r2SCAN+rVV10 gives antipolar orthorhombic (Pbca) Hf0.25Zr0.75O2 with Al on 6.25% of the cation sites and compensating vacancies on 1.56% of the O sites (stress-free, one quasi-random Zr23Hf7Al2O63 cell) an effective coordination number of Al of 4.8, a mean bond length of Al of 1.907 Å, an effective coordination number of Zr of 6.7, a mean bond length of Zr of 2.143 Å, an effective coordination number of Hf of 6.8 and a mean bond length of Hf of 2.131 Å.

r2SCAN+rVV10 predicts that layered hexagonal (held flat) AlN with Li on 16.7% of the cation sites and Ta on 16.7% of the cation sites (stress-free, one quasi-random Al32Li8Ta8N48 cell) has an effective coordination number of Al of 4.3, a mean bond length of Al of 1.936 Å, an effective coordination number of Li of 4.2, a mean bond length of Li of 2.068 Å, an effective coordination number of Ta of 4.5 and a mean bond length of Ta of 1.995 Å.

r2SCAN+rVV10 predicts that magnesium and vanadium co-doped zinc blende AlN, 25 at.% Mg and 12.5 at.% V on the cation sublattice (zero stress, one Al30Mg12V6N48 special quasirandom structure (SQS)) has an effective coordination number of Al of 3.8, a mean bond length of Al of 1.889 Å, an effective coordination number of V of 3.8, a mean bond length of V of 1.813 Å, an effective coordination number of Mg of 3.9 and a mean bond length of Mg of 2.051 Å.